## (010)-oriented Mo4Ti surface (Fmmm, orthorhombic), 9.0 Å thick
EAM (force field) results
specific surface energy: 2.00 J/m^2

## (11-20)-oriented Hg2SSe surface (P3m1, trigonal), 4.3 Å thick
DFT-PBE results
remark: doubtful: it includes the strain energy of another functional's geometry
specific surface energy: 0.15 J/m^2